DFT results

| formula | space group | case | theory | remark | result | measured |
|---|---|---|---|---|---|---|
| InSn3 | P63/mmc | (0001) surface, 10.9 Å film | optPBE-vdW | doubtful | D(E) averaged from about 0.2 eV below to about 0.2 eV above E_F 0.496 states/eV per atom | - |
| monoclinic W3Mo4 | C2/m, No. 12 | (110) slab, slab thickness = 12.9 Å | PBEsol | - | D(E) averaged from about 0.2 eV below to about 0.2 eV above E_F 0.689 states/eV per atom | - |
| monoclinic ScHfAu4 | C2/m, No. 12 | - | vdW-DF3-opt2 | - | D(E) averaged from about 0.2 eV below to about 0.2 eV above E_F 0.226 states/eV per atom | - |
| PrIrGe | Pnma | (010) surface, 4.4 Å film | PBEsol | - | D(E) averaged from about 0.2 eV below to about 0.2 eV above E_F 2.575 states/eV per atom; degree of spin polarisation around E_F 75.75 % | - |
| tetragonal AgCu3 | P4/mmm, No. 123 | (110) slab, slab thickness = 9.5 Å | r2SCAN+SOC | - | D(E) averaged from about 0.2 eV below to about 0.2 eV above E_F 0.294 states/eV per atom | - |
| CoNi | P-6m2 | - | LDA (VWN) | - | D(E) averaged from about 0.2 eV below to about 0.2 eV above E_F 1.048 states/eV per atom; mean magnitude of the group velocity on the Fermi surface 3.099 10⁵ m/s; degree of spin polarisation around E_F -70.10 %; maximum local spin moment 1.659 μB | CoNi (Fm-3m): ordered moment 1.8 μB (for Co, neutron diffraction) |
| Cu2GeTe3 (copper germanium telluride) | - | slab model of the (010) surface, thickness t ≈ 13 Å | r2SCAN | - | D(E) averaged from about 0.2 eV below to about 0.2 eV above E_F 0.148 states/eV per atom | - |
| Ni5Si | P-62m | (10-10) surface, 7.3 Å film | r2SCAN+rVV10 | - | D(E) averaged from about 0.2 eV below to about 0.2 eV above E_F 1.723 states/eV per atom | - |
| CaC12 | P6/mmm | sheet, 1 layer | HSE06+D3(BJ) | - | D(E) averaged from about 0.2 eV below to about 0.2 eV above E_F 0.151 states/eV per atom | - |
| tetragonal V3W5 | P4/mmm, No. 123 | (110) slab, slab thickness = 10.9 Å | r2SCAN+SOC | - | D(E) averaged from about 0.2 eV below to about 0.2 eV above E_F 0.678 states/eV per atom | - |
| tetragonal Mo3Cr | P4/mmm, No. 123 | (110) slab, slab thickness = 8.7 Å | PBEsol | - | D(E) averaged from about 0.2 eV below to about 0.2 eV above E_F 0.978 states/eV per atom | - |
| monoclinic HfZr5N5 | C2/m, No. 12 | (100) slab, slab thickness = 4.8 Å | r2SCAN+SOC | - | D(E) averaged from about 0.2 eV below to about 0.2 eV above E_F 0.527 states/eV per atom | - |
| tetragonal Hf2CuIn | I4/mmm, No. 139 | (100) slab, slab thickness = 11.0 Å | r2SCAN | - | D(E) averaged from about 0.2 eV below to about 0.2 eV above E_F 0.850 states/eV per atom | - |
| hexagonal ScAuIn | P-6m2, No. 187 | (11-20) slab, slab thickness = 4.7 Å | HISS | doubtful | D(E) averaged from about 0.2 eV below to about 0.2 eV above E_F 0.895 states/eV per atom | - |
| hexagonal TiNi2 | P63/mmc, No. 194 | (10-10) slab, slab thickness = 4.1 Å | PBEsol | - | D(E) averaged from about 0.2 eV below to about 0.2 eV above E_F 1.432 states/eV per atom | - |
| tetragonal Sc3HfCu2 | P4/mmm, No. 123 | (110) slab, slab thickness = 4.5 Å | r2SCAN+SOC | - | D(E) averaged from about 0.2 eV below to about 0.2 eV above E_F 1.093 states/eV per atom | - |